{"compound": "surface composed of H₃CO–Si–O–Si–OH dimers", "method": "DFT-PBE", "sum of the strain and steric energies [eV per dimer]": -0.41}